DFT results

InGaZnO4 in a low-density amorphous state at 5.24 g/cm³, Zn atom (bonded to 4 O; 3.90 Å from the defect) at an O vacancy holding two H (charge 0; as two H on metals; the missing O was bonded to 2 In and 2 Zn; nearest metals Zn at 2.1 Å, In at 2.2 Å, Zn at 2.6 Å, In at 3.2 Å and Ga at 3.4 Å)
functional: LAK on r2SCAN geometries
remark: such values missed their lab check; a learned potential made the glass; includes a lasting rearrangement of the glass
⁶⁷Zn NQCC (C_Q): -33.3 MHz